With r²SCAN+rVV10, we obtain for GaN (wurtzite), Sc content 16.7% of all cation sites, adjacent basal planes filled in turn by Sc (stress-free, Ga40Sc8N48 cell, uniform polarization reversal through the layered hexagonal structure) a V/N_cation at the transition state of 22.71 Å3, an axial ratio c/a at the transition state of 1.342 and a calculated band gap (at the transition state) of 1.69 eV. Calculations on ZrO2 (polar orthorhombic Pca2₁) doped with Mg on 3.12% of the cation sublattice and charge-balanced by vacancies on 1.56% of O sites (stress-free, one quasi-random Zr31MgO63 cell, lowest unconstrained path found for polarization reversal in 32 formula units) with r²SCAN+rVV10 yield a V/N_cation at the transition state of 33.83 Å3 and a calculated band gap (at the transition state) of 4.39 eV. With r²SCAN+rVV10, we obtain for ZrO2 (polar orthorhombic Pca2₁) doped with Ga on 6.25% of the cation sublattice and charge-balanced by vacancies on 1.56% of O sites (stress-free, one quasi-random Zr30Ga2O63 cell, uniform polarization reversal with oxygen crossing the cation planes, through Pbcm) a V/N_cation at the transition state of 32.87 Å3 and a calculated band gap (at the transition state) of 3.82 eV. Calculations on Ti-doped polar orthorhombic Hf0.5Zr0.5O2 (Pca2₁) with Ti on 6.25% of cation sites ((001) film at 0% biaxial strain, one quasi-random Hf15Zr15Ti2O64 cell, uniform polarization reversal with oxygen crossing the cation planes, through Pbcm) with r²SCAN+rVV10 yield a V/N_cation at the transition state of 32.47 Å3 and a calculated band gap (at the transition state) of 3.53 eV.